Calculated properties

With PBE0-D3(BJ) on r²SCAN+rVV10 geometries, we obtain for the reaction Zr-O + NH3 → Zr-NH2 + H-O of one molecule with one Zr-O bond in amorphous Zr2Al2O7 (at one 2.03 Å bond picked for a low transition state and for a low product, with the attacked Zr bonded to 7 O, and the leaving O to 1 Al and 2 Zr at angles of 104° and 129° to the bond) (remark: a learned potential made the glass) a calculated E_LUMO − E_HOMO at Γ for the starting cell without the molecule of 5.81 eV and a calculated band gap Eg of the simulation cell (Γ point, pre-reactive complex) of 5.84 eV.

Calculations on the reaction Y-O + H2 → Y-H + H-O of one molecule with one Y-O bond in Y2O3 in the amorphous state (one bond selected for low ETS, r = 2.29 Å, CN(attacked Y) = 6 O, CN(leaving O) = 3 Y, θ(Y–O–Y) = 104° and 151° relative to the bond) with PBE0-D3(BJ) on r²SCAN+rVV10 geometries (remark: a learned potential made the glass) yield a calculated E_LUMO − E_HOMO at Γ for the starting cell without the molecule of 5.94 eV and a calculated band gap Eg of the simulation cell (Γ point, pre-reactive complex) of 5.99 eV.

With r²SCAN+rVV10, we obtain for the reaction La-O + HCl → La-Cl + H-O of one molecule with one La-O bond in amorphous La2Hf2O7 (at one 2.55 Å bond picked as typical, with the attacked La bonded to 8 O, and the leaving O to 2 Hf and 2 La at angles of 95°, 99° and 129° to the bond) (remark: a learned potential made the glass) a calculated E_LUMO − E_HOMO at Γ for the starting cell without the molecule of 4.23 eV.

With PBE0-D3(BJ) on r²SCAN+rVV10 geometries, we obtain for the reaction Nb-O + NH3 → Nb-NH2 + H-O of one molecule with one Nb-O bond in Nb2O5 in the amorphous state (one bond chosen for product stability, 1.86 Å long, coordination 5 O at the attacked Nb and 2 Nb at the leaving O, angle at that O 110°) (remark: a learned potential made the glass) a calculated E_LUMO − E_HOMO at Γ for the starting cell without the molecule of 4.88 eV and a calculated band gap Eg of the simulation cell (Γ point, pre-reactive complex) of 4.82 eV.

Calculations on the reaction P=O + HCl → P(Cl)-OH of one molecule with one P=O bond in PSG with a 1:8 P:Si atomic ratio (modeled as Si32P4O74) (1.45 Å P=O bond (chosen for low TS and low product), P attacked with 4 O neighbours, the O of the double bond with 1 P neighbours) with PBE0-D3(BJ) on r²SCAN+rVV10 geometries (remark: the glass is a bond-switching model; a higher saddle may lie on the way) yield a calculated zone-centre energy gap of the cell at the reaction's saddle point of 6.58 eV.

With PBE0-D3(BJ) on r²SCAN+rVV10 geometries, we obtain for the reaction Si-O + HCl → Si-Cl + H-O of one molecule with one Si-O bond in amorphous SiO2 of low density (at one 1.63 Å bond picked as typical, with the attacked Si bonded to 4 O, and the leaving O to 2 Si at an angle of 127° to the bond) (remark: the glass is a bond-switching model) a calculated E_LUMO − E_HOMO at Γ for the starting cell without the molecule of 8.21 eV, a calculated band gap Eg of the simulation cell (Γ point, pre-reactive complex) of 7.82 eV, a calculated zone-centre energy gap of the cell at the reaction's saddle point of 7.62 eV and a calculated cell bandgap at the Γ point after the reaction of 8.13 eV.

With PBE0-D3(BJ) on r²SCAN+rVV10 geometries, we obtain for the reaction Se-Se + H2 → Se-H + H-Se of one molecule with one Se-Se bond in As2Se3 in the amorphous state (chosen typical bond 2.37 Å, attacked Se 1×Se + 1×As, leaving Se 1×Se + 1×As at 101° to the bond) (remark: a learned potential made the glass) a calculated E_LUMO − E_HOMO at Γ for the starting cell without the molecule of 2.58 eV, a calculated band gap Eg of the simulation cell (Γ point, pre-reactive complex) of 2.55 eV, a calculated zone-centre energy gap of the cell at the reaction's saddle point of 1.99 eV and a calculated cell bandgap at the Γ point after the reaction of 2.54 eV.

Calculations on the reaction Si-CH3 + HBr → Si-Br + CH4 of one molecule with one Si-CH3 bond in organosilicate glass (SiCOH) with one methyl group to each Si (modelled as Si22C22O33H66) (at one 1.85 Å bond picked for a low transition state, with the attacked Si bonded to 2 O and 2 C, and the leaving C to 3 H and 1 Si at angles of 111°, 111° and 113° to the bond) with r²SCAN+rVV10 (remark: the glass is a bond-switching model) yield a calculated E_LUMO − E_HOMO at Γ for the starting cell without the molecule of 5.89 eV, a calculated band gap Eg of the simulation cell (Γ point, pre-reactive complex) of 5.86 eV, a calculated zone-centre energy gap of the cell at the reaction's saddle point of 4.17 eV and a calculated cell bandgap at the Γ point after the reaction of 5.94 eV.

With PBE0-D3(BJ) on r²SCAN+rVV10 geometries, we obtain for the reaction Al-O + NH3 → Al-NH2 + H-O of one molecule with one Al-O bond in Al2SiO5 in the amorphous state (one site selected for a low-lying transition state and product, d(Al–O) = 1.72 Å, ∠Al–O–Al = 169°, attacked Al with 4 O neighbors, leaving O with 2 Al) (remark: a learned potential made the glass) a calculated E_LUMO − E_HOMO at Γ for the starting cell without the molecule of 6.62 eV and a calculated band gap Eg of the simulation cell (Γ point, pre-reactive complex) of 6.64 eV.

Calculations on the reaction Sn-O + NH3 → Sn-NH2 + H-O of one molecule with one Sn-O bond in amorphous SnO2 (at one 2.12 Å bond picked as typical, with the attacked Sn bonded to 6 O, and the leaving O to 4 Sn at angles of 95°, 100° and 117° to the bond) with r²SCAN+rVV10 (remark: a learned potential made the glass) yield a calculated E_LUMO − E_HOMO at Γ for the starting cell without the molecule of 1.05 eV, a calculated band gap Eg of the simulation cell (Γ point, pre-reactive complex) of 1.08 eV, a calculated zone-centre energy gap of the cell at the reaction's saddle point of 1.17 eV and a calculated cell bandgap at the Γ point after the reaction of 1.06 eV.